Calculated properties

formula & space group & case & method & remark & ⁴³Ca Fermi-contact hyperfine constant [MHz] & anisotropic ⁴³Ca hyperfine constant b (A∥ = a + 2b) [MHz] \\
\hline
β-gallium oxide & C2/m & Ca_Ga-Cl_O pair, charge +2, spin 1, on the Ga site with 4 O at a mean 1.84 Å and the O site with 3 Ga at a mean 1.91 Å, about C1 symmetry, nucleus: Ca with 6 O at 2.11 to 2.58 Å and 1 Cl at 2.60 Å, part of the defect, 2.18 Å from the atom with the most spin & HSE06 & the isotropic part lacks core polarization & -4.18 & -1.54 \\
wurtzite GaN & P63mc & Ca on Ga's site next to In on Ga's site, charge 0, spin 1/2, about C1 symmetry, nucleus: Ca with 4 N at 2.20 to 2.26 Å, part of the defect, 2.26 Å from the atom with the most spin & r2SCAN on HSE06 geometries & the isotropic part lacks core polarization & -1.41 & -6.42 \\
alpha-alumina & R-3c & Ca_Al-Zr_Al pair, charge +1, spin 1/2, about C1 symmetry, nucleus: Ca with 6 O at 2.06 to 2.40 Å, part of the defect, 4.08 Å from the atom with the most spin & r2SCAN on HSE06 geometries & the isotropic part lacks core polarization & -10.5 & -3.77 \\